Computed values

When SrPd₃B in Imma is calculated with DFT (LDA), the N(E) within ~0.2 eV of EF is 0.296 states/eV per atom.

When CH7Ga3O in P-1 is calculated with rVV10 (remark: doubtful), the lattice parameter a is 6.473 Å.

When Ti2Co3Mg2 in R3m is calculated with DFT-PBEsol, the net spin moment is 0.24 μB/atom.

We ran DFT-PBEsol on LaSc₂Si₄ in Immm (-1% (001) biaxial strain) and found that its N(E) within ~0.2 eV of EF is 0.429 states/eV per atom, its strain energy Es is 2.869 meV/atom and its ⟨σ∥⟩ (tension positive) is -2.390 GPa.

We ran DFT-PBEsol on Mn₂Pd₅Si in Pbam (remark: not the ground state) and found that its net spin moment is 1.19 μB/atom.

We ran DFT (r2SCAN) on La₂Pd₄Pt₂Al in C2/m (under uniaxial strain of +2.4% in the [001] direction) and found that its lattice parameter a is 9.846 Å, its b-axis length is 5.710 Å, its c is 6.371 Å, its mass per unit volume is 10.77 g/cm3, its mean nearest-neighbour distance is 2.632 Å and its shortest bond length from Pt to its first coordination sphere is 2.511 Å.

When CI₄ in I4̄2m (under uniaxial strain of -1.6% in the [110] direction) is calculated with r2SCAN+D3(BJ), the calculated Eg is 1.12 eV.

We ran DFT-PBEsol on RhRu7 in Fm-3m (on the lattice of RhCo7) and found that its mean nearest-neighbour distance is 2.493 Å and its average distance from the Ru site to its 12 nearest neighbors is 2.493 Å.

When Sc₃PdNi₂ in P4/mmm is calculated with DFT (LDA), the N(E) within ~0.2 eV of EF is 0.630 states/eV per atom.

We ran rev-vdW-DF2 on ZnGa₂S₄ in P3̄m1 (P = 4 GPa) and found that its atomic volume is 18.9 Å3/atom.

When Zr₆CuTe₂ in P6̄2m is calculated with DFT-PBEsol, the atomic volume is 20.8 Å3/atom.

We ran EV93 on C₆H₁₀Te₆ in C2 (P = 6 GPa) and found that its N(E) within ~0.4 eV of EF is 0.155 states/eV per atom.

We ran PBEsol+D3(BJ) on SrAu₃Al₂ in P6/mmm and found that its ΔHf is -0.57 eV atom⁻¹.

We ran DFT (r2SCAN) on Cr₇Sn in I4/mmm (remark: doubtful) and found that its incompressibility is 94 GPa.

We ran DFT-PBEsol on Ba₄TaNbO₉ in P3c1 (remark: doubtful: the result may have an error that comes from the set-up or the analysis) and found that its CBM effective mass is 2.48 m₀.

We ran SCAN+rVV10 on KCaSbBr₂Cl₄ in C2 and found that its CBM effective mass is 1.18 m₀.

We ran PBE+U on Tl₂Co₂Ga₂O₉ in Pbam and found that its atomic volume is 12.4 Å3/atom.

When Mg2MoS5 in Cmcm (at 15 GPa) is calculated with DFT-PBEsol, the atomic volume is 15.7 Å3/atom.

When Co₃PtCu₂ in Amm2 is calculated with hybrid DFT (HSE06), the net spin moment is 1.07 μB/atom.

When SrSbS₄ in P1̄ is calculated with evGW0@r2SCAN, the calculated Eg is 2.00 eV.

We ran HISS on dolomite-type CdMgC2O6 in R-3 and found that its calculated Eg (direct) is 7.571 eV.

When MnSTe in P6̄m2 is calculated with PET-OMat-S (machine-learned potential) (remark: not the ground state; doubtful: it includes the strain energy of another functional's geometry), the ΔHf is -0.23 eV atom⁻¹.

When TaMo₃SSe₇ in Pm is calculated with GFN1-xTB (tight binding) (remark: doubtful: it relaxed to a cell whose proportions differ from the given one's by over 8%), the calculated Eg is 0.00 eV.

We ran WC on Cs₂YScSe₄ in P3̄m1 (+1.2% (112̄0) biaxial strain) and found that its calculated Eg (direct) is 1.955 eV.